Calculated properties

GaAl$_3$N$_4$ (Cm, #8), (010)-oriented surface, t$_{film}$ = 6.3 Å
functional: PBE
surface energy σ: 2.04 J/m2

CuPt-ordered Ga$_2$PAs, (11$\bar{2}$0)-oriented surface, t$_{film}$ = 4.0 Å
functional: PET-MAD-S 1.6 (machine-learned potential)
surface energy σ: 0.61 J/m2

Cd$_3$ZnSe$_2$Te$_2$ (Cm, #8), (010)-oriented surface, t$_{film}$ = 11.1 Å
functional: PET-OMat-S (machine-learned potential)
surface energy σ: 0.19 J/m2

ferroelectric lithium niobate, (11$\bar{2}$0)-oriented surface, t$_{film}$ = 5.2 Å
functional: r²SCAN
surface energy σ: 1.08 J/m2

ZrGeSb (P4/nmm, #129), (101)-oriented surface, t$_{film}$ = 6.9 Å
functional: LDA
surface energy σ: 1.45 J/m2

CuPt-ordered GaAlAs$_2$, (11$\bar{2}$0)-oriented surface, t$_{film}$ = 10.0 Å
functional: revPBE+D3(BJ)
remark: doubtful: it includes the strain energy of another functional's geometry
surface energy σ: 1.08 J/m2

silver chloride (P6$_3$mc, #186), (10$\bar{1}$0)-oriented surface, t$_{film}$ = 7.3 Å
functional: SevenNet-l3i5 (machine-learned potential)
surface energy σ: 0.11 J/m2

TiRuSi (Pnma, #62), (001)-oriented surface, t$_{film}$ = 3.6 Å
functional: PBE
surface energy σ: 2.25 J/m2

BeO (P42/mnm), (001) surface, 9.4 Å film
functional: SevenNet-l3i5+D3(BJ) (machine-learned potential)
surface energy σ: 2.12 J/m2

Ti3Pd5 (P4/mmm), (110) surface, 7.0 Å film
functional: MEAM (force field)
surface energy σ: 2.06 J/m2

bismuth antimonide (R3m, #160), (11$\bar{2}$0)-oriented surface, t$_{film}$ = 8.9 Å
functional: PBE
remark: doubtful: it includes the strain energy of another functional's geometry
surface energy σ: 0.25 J/m2

GaInO3 (R-3), (0001) surface, 9.4 Å film
functional: PBE
remark: doubtful: it includes the strain energy of another functional's geometry
surface energy σ: 1.08 J/m2